{"formula": "Sn4PtS3Se7", "sg": "Cm", "xc": "HISS", "remark": "doubtful: differences from other cells or methods may come from unequal k-meshes, smearings or other settings", "hole mass (harmonic mean over directions) [m_e]": 0.601}
{"formula": "Ti2Pt2GaSb", "sg": "I-42d", "xc": "DFT (PBEsol)", "hole mass (harmonic mean over directions) [m_e]": 0.827, "shear modulus (Hill average) [GPa]": 58.99, "Young's modulus (Hill average) [GPa]": 156.8, "elastic constant C11 [GPa]": 211.4, "elastic constant C12 [GPa]": 125.7}
{"formula": "monoclinic ordered Cd0.2Zn0.8Se0.8Te0.2", "sg": "No. 5", "xc": "DFT (PBEsol)", "remark": "doubtful", "hole mass (harmonic mean over directions) [m_e]": 0.527}
{"formula": "cubic Ti4Ni3PtGe4", "sg": "No. 215", "xc": "HISS", "hole mass (harmonic mean over directions) [m_e]": 0.616, "shear modulus (Hill average) [GPa]": 91.42, "Young's modulus (Hill average) [GPa]": 233.9, "highest zone-centre vibration of the computed cell [cm⁻¹]": 326.2, "energy of mixing from TiPtGe and TiNiGe in the F-43m structure [meV/atom]": 21.97, "Poisson's ratio (Hill average)": 0.279}
{"formula": "orthorhombic Rb2GeClI3", "sg": "No. 71", "xc": "vdW-DF2", "hole mass (harmonic mean over directions) [m_e]": 0.257, "shear modulus (Hill average) [GPa]": 5.64, "Young's modulus (Hill average) [GPa]": 15.07, "Poisson's ratio (Hill average)": 0.337, "longitudinal speed of sound in a polycrystal [km/s]": 2.539, "transverse speed of sound in a polycrystal [km/s]": 1.259}
{"formula": "Ca2MgTe3", "sg": "Immm", "xc": "r²SCAN+D3(BJ)", "hole mass (harmonic mean over directions) [m_e]": 0.376, "median energy of the optical transitions [eV]": 5.231}
{"formula": "BaLaAgS3", "sg": "P21/m", "xc": "r2SCAN meta-GGA", "hole mass (harmonic mean over directions) [m_e]": 0.794}
{"formula": "monoclinic ordered Cd0.75Zn0.25S0.75Se0.25", "sg": "No. 8", "xc": "HLE16", "hole mass (harmonic mean over directions) [m_e]": 0.676}
{"formula": "orthorhombic MgHf2O5", "sg": "No. 63", "xc": "optB88-vdW", "remark": "doubtful", "hole mass (harmonic mean over directions) [m_e]": 1.043}
{"formula": "monoclinic ordered WS1.5Te0.25Se0.25", "sg": "No. 6", "xc": "optB88-vdW", "hole mass (harmonic mean over directions) [m_e]": 0.807}
{"formula": "SrSn2Te3", "sg": "Pmc21", "xc": "r²SCAN+rVV10", "remark": "doubtful", "hole mass (harmonic mean over directions) [m_e]": 0.310}
{"formula": "tetragonal Zr2N2O", "sg": "No. 139", "xc": "vdW-DF2", "remark": "doubtful", "hole mass (harmonic mean over directions) [m_e]": 0.651}